First-principles data

compound	space group	case	functional	remark	result
amorphous TiO2 with 4.1 OH per nm², carrying the product of O-H* + MoF6 → O-MoF5* + HF (with that O pulled off the surface in the product's settled form)	-	reaction MoOF5* + H2 → MoHF5(OH)*, supercell area 1.46 nm², p_gas = 10 Pa	transition-state theory on HSE06-D3(BJ)//r2SCAN+rVV10	not checked against measurements; one patch of a glass that a learned potential made; the precursor's own reaction is doubtful; the reference surface relaxed to a lower form; with estimated vibrations	log10 of the first-order rate constant for reaction of the adsorbed species, in s⁻¹, at 250 °C -12.4
interfacial F in the Rh(111)/SiO2(0001) coincidence interface (crystalline SiO2, α-quartz structure, O-terminated)	-	most stable site, solute coverage 1 atom per 0.81 nm², 13:4 coincidence cell, 13.9° rotation, SiO2 strained -1.5% and -1.5%	r2SCAN meta-GGA	an idealized interface, with no sites tried inside the SiO2; a lower, rearranged form isn't counted	distance from the F solute to the nearest Rh atom 2.02 Å; distance from the F solute to the nearest O atom 2.52 Å; distance from the F solute to the nearest Si atom 2.69 Å; Bader charge of the F solute -0.64 e; atomic volume of the F solute (Voronoi) 14.8 Å3
reduced-density amorphous InGaZnO4 (ρ = 5.53 g cm⁻³)	-	In atom (bonded to 5 O; 3.73 Å from the defect) at an O vacancy holding one H (charge -1; as H on metal; the missing O was bonded to 1 In, 1 Ga and 1 Zn; nearest metals Ga at 1.8 Å, Zn at 1.9 Å, In at 2.6 Å, Ga at 2.8 Å and Ga at 3.4 Å)	LAK on r2SCAN geometries	such values missed their lab check, which had only other elements; a learned potential made the glass; metals trap two of the electrons, and in HSE06 such forms are almost never as stable as charge +1	¹¹⁵In quadrupolar coupling constant C_Q 172 MHz
amorphous 5:1:3 indium-gallium-zinc oxide	-	O atom (bonded to 2 In and 2 Zn; 2.63 Å from the defect) at an O vacancy (charge 0; the missing O was bonded to 4 In; nearest metals In at 1.7 Å, In at 1.9 Å, In at 2.1 Å, In at 2.6 Å and Zn at 3.2 Å)	r2SCAN meta-GGA	not checked against measurements; a learned potential made the glass; it may ionize in a larger cell; with the core hole its sign may differ	O 1s BE shift (initial state only) vs. mean O BE of the defect-free film 0.31 eV; initial-state ΔBE(O 1s) vs. the same atom without the defect 0.32 eV
gas-phase reaction between MoOF4 and SiH4 yielding the addition product Mo(SiH3)(OH)F4	-	-	r2SCAN-D4//ωB97X-D3(BJ)	not checked against measurements	298 K activation enthalpy for the singlet channel measured from the separated-reactant asymptote 206.8 kJ/mol
cleavage of the WSF3–F bond in gas-phase WSF4	-	-	ωB97M-V//ωB97X-D3(BJ)	not checked against measurements	bond dissociation energy (BDE) at 0 K 5.31 eV
orthorhombic antipolar ZrO2 (space group No. 61, Pbca) containing carbon on 3.12% of its cation sites	-	fully relaxed, single Zr31CO64 SQS	r2SCAN+rVV10	not checked against measurements	energy relative to the polar orthorhombic Pca2_1 phase -9.7 meV per formula unit
the reactant complex of the gas-phase insertion TaBr5 + SiCl2 → Ta(SiBrCl2)Br4	-	singlet	PBE0-D3(BJ)//ωB97X-D3(BJ)	not checked against measurements	ΔH(298 K) relative to separated reactants -79.7 kJ/mol
an isolated pair of neutral Ga and Pt atoms	-	lowest electronic state found, spin-unrestricted	scalar-relativistic r2SCAN	-	⟨S²⟩ value at R = 0.8 Å 0.76; ⟨S²⟩ value at R = 0.9 Å 0.76; ⟨S²⟩ value at R = 1 Å 0.76; ⟨S²⟩ value at R = 1.1 Å 0.75; ⟨S²⟩ value at R = 1.2 Å 0.76; ⟨S²⟩ value at R = 1.3 Å 0.76
β-Si3N4(0001) with OH and NH coverages of 6.0 and 6.0 nm⁻²	-	etch step (*N)2(*NH)SiF + HF(g) → (*N)2SiF2···*NH2 (HF adding across the Si-N back bond (to *NH)), 1.50 nm² supercell	transition-state theory on HSE06-D3(BJ)//r2SCAN+rVV10	r2SCAN+rVV10 missed its lab check on barriers; the surface is metastable, as it has a lower form	log10 of the forward rate per vacant site (s⁻¹) from the gas at a reactant partial pressure of 1 Torr and 25 °C -13.3; log10 of the forward rate per vacant site (s⁻¹) from the gas at a reactant partial pressure of 1 Torr and 250 °C -6.6; log10 of the forward rate per vacant site (s⁻¹) from the gas at a reactant partial pressure of 1 Torr and 600 °C -3.0; log10 of the forward rate constant (s⁻¹) at 25 °C, starting from the adsorbed reactant -9.2; log10 of the forward rate constant (s⁻¹) at 250 °C, starting from the adsorbed reactant 0.0; log10 of the forward rate constant (s⁻¹) at 600 °C, starting from the adsorbed reactant 4.8
gaseous BO⁺	-	singlet, cation of: boron monoxide	ωB97X-D3(BJ)	-	B–O interatomic distance 1.186 Å
free-standing HfO2 slab (parent phase: monoclinic P21/c, orientation: (001), cation layers: 2)	-	with 2 adsorbed H2O per face in a 26 Å² surface unit cell	r2SCAN+rVV10	not checked against measurements	avg. bond length of surface O (CN = 2) 2.04 Å; average Bader charge on surface O atoms bonded to 2 cations -1.28 e; avg. bond length of surface O (CN = 3) 2.10 Å; average Bader charge on surface O atoms bonded to 3 cations -1.30 e; avg. bond length of surface O (CN = 4) 2.18 Å; average Bader charge on surface O atoms bonded to 4 cations -1.33 e
gaseous SnClBr	-	name: bromochlorotin	ωB97M-V//ωB97X-D3(BJ)	-	2S+1 (ground state) 1
clean CoSi2(111) with the surface stacking sequence Si/Co/Si	-	surface Si atom (bonded to 3 Co and 3 Si, and to F of the adsorbate; 0.1 Å below the adsorbate-free surface's top heavy atom; one of 2 alike) beside reacted XeF2 (split into Xe (with no bond to the surface) and 2 × F (on Si)), areal coverage of 0.91 per square nanometer	r2SCAN ΔSCF on r2SCAN+rVV10 geometries	its lab check passed, but had no case like this; other products may be lower	Si 2p3/2 core-electron binding energy (CEBE) from EF on a scale anchored to one measured line 99.78 eV; Si 2p3/2 chemical shift referenced to the substrate's own Si 2p3/2 line 0.39 eV; Si 2p3/2 initial-state shift vs. the substrate line 0.25 eV; final-state term of ΔEB(Si 2p3/2) relative to the substrate peak 0.14 eV
reaction Ni(Me-amd)2(g) + 2 AlH(CH3)2(g) → Ni(s) + 2 Al(Me-amd)(CH3)2(g) + H2(g)	-	Me-amd: N,N'-dimethylacetamidinate	ωB97M(2) with measured sublimation enthalpies	the same calculation in ωB97M-V missed its lab check	reaction enthalpy at 298 K -4.23 eV
wurtzite Al0.75Sc0.25N with Ge on 6.25% of the cation sites and compensating vacancies on 2.08% of the cation sites	-	stress-free, one quasi-random Al32Sc12Ge3N48 cell, single domain	DFT-LDA	not checked against measurements	piezoelectric tensor component e33 2.38 C m⁻²; piezoelectric tensor component e31 -0.62 C m⁻²; piezoelectric tensor component e15 -0.32 C m⁻²; effective piezoelectric stress coefficient e31,f of a clamped film -1.91 C m⁻²
CH3CH2CH2* → CH3CHCH2* + H* step on the Si-terminated IrSi(011) slab (axes b < a < c)	-	-	harmonic transition-state theory on optB88-vdW//rev-vdW-DF2	the same calculation in rev-vdW-DF2 missed its lab check on barriers	log10 of the forward rate constant in s⁻¹ at 200 °C 2.5; log10 of the forward rate constant in s⁻¹ at 300 °C 4.4; log10 of the forward rate constant in s⁻¹ at 400 °C 5.7; lg(k_rev/s⁻¹) at 300 °C, site-normalised, unit coverages 8.7
Hf on Mo's site in free-standing monolayer 2H-MoSe2	-	-	rev-vdW-DF2	a lower bound, as the guest's own compounds aren't counted; not checked against measurements	neutral defect formation energy under Mo-rich conditions, with μ_Hf referenced to hcp Hf -0.33 eV; neutral defect formation energy under Se-rich conditions, with μ_Hf referenced to hcp Hf -2.17 eV
electron attachment to an isolated ScCl2(SH) molecule with dissociation into neutral ScCl2 and the SH⁻ anion	-	-	r2SCAN-D4//ωB97X-D3(BJ)	not checked against measurements	thermochemical threshold at 0 K 1.82 eV
amorphous 4:2:3 indium-gallium-zinc oxide	-	O atom (bonded to 2 In and 1 Ga; to 3 In and 1 Ga without the defect; 3.36 Å from the defect) at interstitial H (charge -1; as a hydroxyl; nearest metals Zn at 2.5 Å, In at 2.7 Å, In at 2.7 Å, In at 2.9 Å and Ga at 3.1 Å)	HSE06 on r2SCAN geometries	such values missed their lab check; a learned potential made the glass; it may ionize in a larger cell; metals trap two of the electrons, and in HSE06 such forms are almost never as stable as charge +1; the sign means little, as η is near 1	nuclear quadrupole coupling constant C_Q of ¹⁷O 4.15 MHz
pristine Ru(0001)	-	C atom (bonded to 2 H, O and C) of intact adsorbed BuOH, areal coverage of 0.99 per square nanometer	RPBE ΔSCF on r2SCAN+rVV10 geometries	its lab check passed, but had no case like this	C 1s core-electron binding energy (CEBE) from EF on a scale anchored to one measured line 286.32 eV
polar o-HfO2 with 6.25% of the cations replaced by Sc and 1.56% of the O sites left vacant as compensation	-	(111) film, -2% biaxial strain, Hf30Sc2O63 SQS cell, single domain, axis 1 = long axis, axis 3 ∥ P (fluorite reference)	DFT-LDA	not checked against measurements	stiffness matrix element C11 453 GPa; stiffness matrix element C22 420 GPa; stiffness matrix element C33 408 GPa; stiffness matrix element C23 151 GPa; stiffness matrix element C13 158 GPa; stiffness matrix element C12 198 GPa
bare Cu(111)	-	reaction CF3C2H4SH → C3H4F3S* + H* (by S-H scission), 0.88 nm² cell, gas at 10 Pa	transition-state theory on r2SCAN+rVV10	this method missed its lab check on sticking probabilities; assumes that the H is carried off	log₁₀ of the net reaction rate per surface site (s⁻¹) at 150 °C, side reactions ignored 4.4; log₁₀ of the net reaction rate per surface site (s⁻¹) at 250 °C, side reactions ignored 4.3; log₁₀ of the net reaction rate per surface site (s⁻¹) at 350 °C, side reactions ignored 4.1; log₁₀ of the net reaction rate per surface site (s⁻¹) at 450 °C, side reactions ignored 3.8
CoCp2 adsorbed on α-cristobalite SiO2(101) with 2.4 OSiMe3 and 2.4 OH per nm²	-	adsorbed as the whole molecule, 0.61 per square nanometre	rev-vdW-DF2//r2SCAN+rVV10	not checked against measurements; distant slab atoms move, so it may depend on the cell's size; one of several forms of this termination	adsorbate binding energy Eb (more negative = stronger binding) -0.40 eV
bixbyite In2O3	-	(Sn_{In} + V_{In}) complex, minimum-energy geometry along the jump path	HSE06 hybrid DFT	a rival form or path lies close; not checked against measurements	lowest eigenvalue of the elastic dipole tensor in charge state -2, with the Fermi level at the VBM (positive for lattice expansion) 1.3 eV; median eigenvalue of Pij for q = -2 and EF = Ev (positive = lattice expansion) 3.4 eV; largest eigenvalue of the defect force-dipole tensor at charge -2, with the Fermi level at the valence band edge (positive when the defect expands the lattice) 8.2 eV
β-Ga2O3	C2/m	Sc migration by the vacancy mechanism, path: the lowest for long-range travel along one line, on Ga's site, paired with a vacancy of Ga, charge -3	HSE06 hybrid DFT	depends on the cell's size; a rival form or path lies close; not checked against measurements	lowest principal value of the elastic dipole difference, saddle point minus orientation-averaged ground state (positive = expansive) -2.4 eV; middle principal value of the elastic dipole difference between the transition state and the orientational average of the ground state, positive for expansion 4.2 eV; max. principal value of the migration dipole tensor, transition state minus orientational average of the ground state (> 0 for expansion) 17.5 eV
interstitial Mo in amorphous GeO2	-	defect charge +3, EF at mid-gap, mean over cells (lowest-energy site in each)	DD-PBE0 on r2SCAN geometries	not checked against measurements; a learned potential made the glass	E_sol (ref. free Mo atom) -5.08 eV
gaseous MoBr(CO)3	-	name: bromotricarbonylmolybdenum	ωB97M-V//ωB97X-D3(BJ)	not checked against measurements	IP_vert 8.65 eV; adiabatic ionization energy (AIE) 8.11 eV; VEA 2.91 eV; adiabatic electron affinity 3.26 eV; anion VDE 3.66 eV
F⁻-induced Si–N scission of Si(NHSiH3)(OSiH3)(OH)-NHSiH3 (SiON cluster model) in water	-	3 additional explicit H₂O, etchant at 1 mol L⁻¹, associative reaction path	ωB97M-V/C-PCM//B3LYP-D4	this method missed its lab check	ΔGRC relative to isolated reactants (T = 25 °C) 20.4 kJ/mol; ΔG‡(TS1) vs. separated reactants (Si–F formation, 25 °C) 42.9 kJ/mol; free energy of intermediate 1 (adduct) at 25 °C with respect to the separated reactants 16.2 kJ/mol; Gibbs free energy of the second transition state (H transfer) relative to the separated reactants at 25 °C 63.1 kJ/mol; G_rel of intermediate 2 (adduct, 25 °C, reference: reactants at infinite separation) 57.2 kJ/mol; ΔG(TS3, Si–N cleavage + H transfer) vs. separated reactants at 25 °C 57.7 kJ/mol
isolated neutral Al–Hg diatomic system	-	spin treatment: unrestricted, state: lowest found	scalar-relativistic r2SCAN	-	⟨S²⟩ value at R = 0.6 Å 0.76; ⟨S²⟩ value at R = 0.7 Å 0.76; ⟨S²⟩ value at R = 0.8 Å 0.76; ⟨S²⟩ value at R = 0.9 Å 3.77; ⟨S²⟩ value at R = 1 Å 3.76; ⟨S²⟩ value at R = 1.1 Å 3.76
diamond cubic Si	Fd-3m	Co on Si's site, charge -1, spin 1, about Cs symmetry, nucleus: Si with 4 Si at 2.33 to 2.36 Å, 3.89 Å from the atom with the most spin, mean of 4 alike	PBEsol on HSE06 geometries	the isotropic part lacks core polarization	Fermi-contact hyperfine coupling a for silicon-29 -8.52 MHz; anisotropic ²⁹Si hyperfine constant b (A∥ = a + 2b) -1.25 MHz
amorphous Si2N2O with 1.7 NH2, 3.4 OH and 3.4 NH per nm²	-	C atom (in C2H4O; bonded to 3 H and C) of reacted MeCHO (turned into C2H6NO (with NH2 from the slab, on Si)), areal coverage of 0.85 per square nanometer	PBEsol ΔSCF on r2SCAN+rVV10 geometries	not checked against measurements; one small patch, and a learned potential made the glass; the surface is metastable, as it has a lower form; other products may be lower	core-level C 1s binding-energy shift (relative to C bonded to 3 H and C in gaseous MeCHO) -1.36 eV